Simulation summary

- Ag3AlGa2S3Se3 (space group Cm): DFT-r2SCAN theoretical band gap E_g 0.0 eV
- TiNiCuAl (space group P4mm), -1.2% biaxial strain in the (001) plane: DFT-PBEsol theoretical band gap E_g 0.0 eV
- Mo₃VSeTe₇, ultrathin sheet: DFT-PBEsol theoretical band gap E_g 0.0 eV
- Ca3Zn4P4 (space group Immm): revPBE theoretical band gap E_g 0.0 eV
- MoHfO₅ (space group Pmn2₁, #31), +1.2% uniaxial strain along [010]: DFT-PBE theoretical band gap E_g 0.7 eV
- CuAuLi₄Sb₂ (space group R3m, #160): PBE0 theoretical band gap E_g 1.2 eV
- BaLi2 (space group P6/mmm), on the lattice of BaAu2: PBE+D3 theoretical band gap E_g 0.0 eV
- GaInCu₂O₄ (space group P3̄m1, #164), +2.4% biaxial strain in the (10-10) plane: r2SCAN+rVV10 theoretical band gap E_g 0.6 eV